Simulation summary

DFT (r2SCAN) predicts that a CdPt/a-Al2O3 gate stack (remark: a learned potential made the glass) has a workfunction of the detached gate metal of 4.039 eV and a work of separation with slabs frozen at the interface geometry of 1.105 J/m^2.
DFT (r2SCAN) predicts that a crystalline Ti3ZrC4/a-HfO2 gate stack, interfacial oxygen 7 nm⁻² (remark: a learned potential made the glass) has a workfunction of the detached gate metal of 5.234 eV.
DFT (r2SCAN) predicts that a Co3Mg/a-HfO2 gate stack (remark: a learned potential made the glass) has a workfunction of the detached gate metal of 3.450 eV and a work of separation with slabs frozen at the interface geometry of 2.541 J/m^2.
DFT (r2SCAN) gives a crystalline Mo3HfN4/a-HfO2 gate stack, interfacial oxygen 4.5 nm⁻² (remark: a learned potential made the glass) a workfunction of the detached gate metal of 5.796 eV.
DFT (r2SCAN) gives crystalline CuRh on amorphous HfO2 with 7 O/nm² between them (remark: a learned potential made the glass) a workfunction of the detached gate metal of 6.166 eV and a work of separation with slabs frozen at the interface geometry of 1.892 J/m^2.
DFT (r2SCAN) predicts that crystalline Rh3Hf on amorphous HfO2 with 2 O/nm² between them (remark: a learned potential made the glass) has a workfunction of the detached gate metal of 4.964 eV and a work of separation with slabs frozen at the interface geometry of 3.479 J/m^2.
DFT (r2SCAN) predicts that an AgNi/a-HfO2 gate stack (remark: a learned potential made the glass) has a workfunction of the detached gate metal of 4.243 eV and a work of separation with slabs frozen at the interface geometry of 0.786 J/m^2.
DFT (r2SCAN) gives Sr3Pt on amorphous Al2O3 (remark: a learned potential made the glass) a workfunction of the detached gate metal of 2.555 eV.
DFT (r2SCAN) gives a crystalline Ir3Ti/a-HfO2 gate stack, interfacial oxygen 4.5 nm⁻² (remark: a learned potential made the glass) a workfunction of the detached gate metal of 5.165 eV and a work of separation with slabs frozen at the interface geometry of 3.044 J/m^2.
DFT (r2SCAN) predicts that crystalline Mo3TiC4 on amorphous Al2O3 with 4.5 O/nm² between them (remark: a learned potential made the glass) has a workfunction of the detached gate metal of 5.099 eV.
DFT (r2SCAN) predicts that Tl3Ag on amorphous Al2O3 (remark: a learned potential made the glass) has a workfunction of the detached gate metal of 3.465 eV and a work of separation with slabs frozen at the interface geometry of 0.343 J/m^2.
DFT (r2SCAN) predicts that In3Zr on amorphous Al2O3 (remark: a learned potential made the glass) has a workfunction of the detached gate metal of 3.968 eV and a work of separation with slabs frozen at the interface geometry of 0.689 J/m^2.
DFT (r2SCAN) predicts that crystalline HfNbN2 on amorphous ZrO2 with 4.5 O/nm² between them (remark: a learned potential made the glass) has a workfunction of the detached gate metal of 6.157 eV.
DFT (r2SCAN) predicts that crystalline W3ZrN4 on amorphous Al2O3 with 7 O/nm² between them (remark: a learned potential made the glass) has a workfunction of the detached gate metal of 5.446 eV.
DFT (r2SCAN) predicts that a crystalline Zr3TiC4/a-ZrO2 gate stack, interfacial oxygen 7 nm⁻² (remark: a learned potential made the glass) has a workfunction of the detached gate metal of 5.169 eV.
DFT (r2SCAN) predicts that a crystalline Mo3Zr/a-ZrO2 gate stack (remark: a learned potential made the glass) has a workfunction of the detached gate metal of 4.021 eV and a work of separation with slabs frozen at the interface geometry of 3.460 J/m^2.
DFT (r2SCAN) gives a crystalline Sc/a-ZrO2 gate stack (remark: a learned potential made the glass) a workfunction of the detached gate metal of 3.393 eV and a work of separation with slabs frozen at the interface geometry of 5.750 J/m^2.
DFT (r2SCAN) gives a crystalline TaVN2/a-HfO2 gate stack, interfacial oxygen 7 nm⁻² (remark: a learned potential made the glass) a workfunction of the detached gate metal of 6.684 eV.
DFT (r2SCAN) gives a crystalline Cu3Pt/a-ZrO2 gate stack, interfacial oxygen 7 nm⁻² (remark: a learned potential made the glass) a workfunction of the detached gate metal of 6.011 eV and a work of separation with slabs frozen at the interface geometry of 2.433 J/m^2.
DFT (r2SCAN) predicts that a crystalline W3VC4/a-ZrO2 gate stack, interfacial oxygen 2 nm⁻² (remark: a learned potential made the glass) has a workfunction of the detached gate metal of 5.318 eV and a work of separation with slabs frozen at the interface geometry of 2.923 J/m^2.
DFT (r2SCAN) predicts that a crystalline Ti3AlC4/a-Al2O3 gate stack, interfacial oxygen 4.5 nm⁻² (remark: a learned potential made the glass) has a workfunction of the detached gate metal of 4.567 eV.
DFT (r2SCAN) gives a crystalline Ta/a-Al2O3 gate stack, interfacial oxygen 4.5 nm⁻² (remark: a learned potential made the glass) a workfunction of the detached gate metal of 4.690 eV and a work of separation with slabs frozen at the interface geometry of 2.366 J/m^2.
DFT (r2SCAN) gives an Al3Ni/a-HfSiO4 gate stack (remark: a learned potential made the glass) a workfunction of the detached gate metal of 4.145 eV and a work of separation with slabs frozen at the interface geometry of 1.108 J/m^2.
DFT (r2SCAN) predicts that largely disordered BeZr on amorphous ZrO2 with 4.5 O/nm² between them (remark: a learned potential made the glass) has a workfunction of the detached gate metal of 3.774 eV.
DFT (r2SCAN) gives a crystalline Hf3YN4/a-HfO2 gate stack, interfacial oxygen 2 nm⁻² (remark: a learned potential made the glass) a workfunction of the detached gate metal of 4.234 eV and a work of separation with slabs frozen at the interface geometry of 4.177 J/m^2.
DFT (r2SCAN) gives a crystalline Ni3Al/a-ZrO2 gate stack, interfacial oxygen 4.5 nm⁻² (remark: a learned potential made the glass) a workfunction of the detached gate metal of 5.256 eV and a work of separation with slabs frozen at the interface geometry of 2.866 J/m^2.
DFT (r2SCAN) predicts that a largely disordered AlMg/a-HfO2 gate stack (remark: a learned potential made the glass) has a workfunction of the detached gate metal of 3.669 eV and a work of separation with slabs frozen at the interface geometry of 2.673 J/m^2.
DFT (r2SCAN) predicts that AgMg on amorphous HfO2 (remark: a learned potential made the glass) has a workfunction of the detached gate metal of 3.504 eV and a work of separation with slabs frozen at the interface geometry of 1.955 J/m^2.
DFT (r2SCAN) gives crystalline Zr on amorphous Al2O3 (remark: a learned potential made the glass) a workfunction of the detached gate metal of 3.921 eV and a work of separation with slabs frozen at the interface geometry of 3.909 J/m^2.
DFT (r2SCAN) predicts that a crystalline Pd3V/a-ZrO2 gate stack (remark: a learned potential made the glass) has a workfunction of the detached gate metal of 4.568 eV and a work of separation with slabs frozen at the interface geometry of 2.332 J/m^2.
DFT (r2SCAN) gives an Y3Zn/a-ZrO2 gate stack (remark: a learned potential made the glass) a workfunction of the detached gate metal of 3.103 eV.
DFT (r2SCAN) predicts that a Mo3In/a-Al2O3 gate stack (remark: a learned potential made the glass) has a workfunction of the detached gate metal of 4.176 eV and a work of separation with slabs frozen at the interface geometry of 0.819 J/m^2.